compound	symmetry	system	method	mean atomic volume [Å³ per atom]
cubic hafnium oxysulfide	P213	-3% uniaxial strain along [001]	DFT (PBEsol)	14.8